Simulation summary

compound, symmetry, system, lab value, theory, result
LiNiSSe, "P3m1, No. 156", -, -, DFT-PBEsol, density 4.807 g/cm³; mean distance to the nearest neighbour 2.384 Å; lattice constant a 3.461 Å; lattice constant c 5.881 Å; mean distance from the Ni site to its 6 nearest neighbours 2.351 Å
ZnSnTe2, "P-6m2, No. 187", -, -, rev-vdW-DF2, density 4.805 g/cm³; mean distance to the nearest neighbour 2.768 Å; lattice constant a 4.298 Å; lattice constant c 18.98 Å; mean distance from the Te site to its first shell of neighbours 2.799 Å
Ti4GeC3, "P-43m, No. 215", -, -, DFT-PBE, density 4.039 g/cm³; mean distance to the nearest neighbour 2.123 Å; lattice constant a 4.978 Å; mean distance from the Ti site to its 4 nearest neighbours 2.170 Å
Ga4Sb3As, P-43m, -1% uniaxial strain along [001], -, DFT-PBEsol, density 5.520 g/cm³; mean distance to the nearest neighbour 2.556 Å; shortest distance from Sb to its first shell of neighbours 2.630 Å; longest distance from Sb to its first shell of neighbours 2.631 Å; mean transverse strain 0.327 %
SnC, P-6m2, -, -, rev-vdW-DF2, density 7.386 g/cm³; mean distance to the nearest neighbour 2.457 Å; lattice constant a 3.333 Å; lattice constant c 3.055 Å; shortest distance from Sn to another atom 2.457 Å
PbSnS2, "R-3m, No. 166", -, "PbSnS2 (teallite, Pnma): density = 6.567 g/cm³ (calculated from X-ray cell)", DFT-PBEsol, density 6.563 g/cm³; mean distance to the nearest neighbour 2.894 Å; lattice constant a 4.117 Å; lattice constant c 20.17 Å; mean distance from the S site to its 6 nearest neighbours 2.911 Å
wurtzite AlSb, P63mc, -, "AlSb (zincblende, F-43m): density = 4.29 g/cm³ (300 K)", DFT (LDA), density 4.345 g/cm³; mean distance to the nearest neighbour 2.640 Å; lattice constant a 4.303 Å; lattice constant c 7.090 Å; mean distance from the Sb site to its 4 nearest neighbours 2.643 Å
Cu2InGaS4, "I-4, No. 82", -, -, DFT-PBEsol, density 4.681 g/cm³; mean distance to the nearest neighbour 2.303 Å; lattice constant a 5.378 Å; lattice constant c 10.79 Å; mean distance from the S site to its 4 nearest neighbours 2.334 Å
NbMoN2, "R-3m, No. 166", -, -, DFT-PBE, density 8.580 g/cm³; mean distance to the nearest neighbour 2.189 Å; lattice constant a 3.125 Å; lattice constant c 14.89 Å; mean distance from the Nb site to its 6 nearest neighbours 2.192 Å
MnTiAsBi, "P3m1, No. 156", -, -, DFT-PBE, density 8.027 g/cm³; mean distance to the nearest neighbour 2.633 Å; lattice constant a 3.759 Å; lattice constant c 6.539 Å; mean distance from the Bi site to its 6 nearest neighbours 2.862 Å
Tl3NbSe4, "I-43m, No. 217", +1% equibiaxial strain in (110), -, DFT-PBE, density 6.471 g/cm³; mean distance to the nearest neighbour 2.746 Å; shortest distance from Nb to its first shell of neighbours 2.418 Å; longest distance from Nb to its first shell of neighbours 2.421 Å; strain normal to the (110) plane -1.158 %
Ba2AlTaO6, "P4/mmm, No. 123", -, -, DFT-PBE, density 7.303 g/cm³; mean distance to the nearest neighbour 2.148 Å; lattice constant a 4.032 Å; lattice constant c 8.090 Å; mean distance from the Al site to its 6 nearest neighbours 2.029 Å
CuTaS3, "Amm2, No. 38", -, -, DFT-PBEsol, density 6.595 g/cm³; mean distance to the nearest neighbour 2.325 Å; lattice constant a 3.796 Å; lattice constant b 7.595 Å; lattice constant c 5.951 Å; mean distance from the Cu site to its 11 nearest neighbours 3.008 Å
ordered HfS1.5Te0.5, "P3m1, No. 156", -, -, PBE+D3(BJ), density 6.807 g/cm³; mean distance to the nearest neighbour 2.596 Å; lattice constant a 3.662 Å; lattice constant c 12.20 Å; mean distance from the Hf site to its 6 nearest neighbours 2.627 Å
rock-salt TiN, "Fm-3m, No. 225", -2% equibiaxial strain in (001), "unstrained TiN (cubic, Fm3m, Fm-3m): density = 5.388 g/cm³ (theoretical (X-ray) density)", DFT-PBE, density 5.523 g/cm³; mean distance to the nearest neighbour 2.083 Å; shortest distance from N to its first shell of neighbours 2.083 Å; longest distance from N to its first shell of neighbours 2.144 Å; strain normal to the (001) plane 0.844 %
Cu2OSe, "R-3m, No. 166", -, -, DFT-PBEsol, density 7.508 g/cm³; mean distance to the nearest neighbour 2.238 Å; lattice constant a 3.196 Å; lattice constant c 16.65 Å; mean distance from the Cu site to its 6 nearest neighbours 2.319 Å